- ScInAl2N4 (R-3m): r²SCAN hole mass (harmonic mean over directions) 0.696 m_e